Computed values

crystal, symmetry, functional, ΔEf [eV/atom]
magnesium cadmium mercury selenide MgCd2HgSe4, "Cm, monoclinic", AM05, -0.67
Sb7AsS12, "Pm, monoclinic", PBE+D3(BJ), -0.36